{"formula": "AuSiAs", "sg": "P1", "case": "neutral silicon monovacancy, 36-site supercell", "xc": "r2SCAN", "mean outward shift of the defect site's first shell of neighbours [Å]": -0.324, "largest shift of a host atom [Å]": 0.974}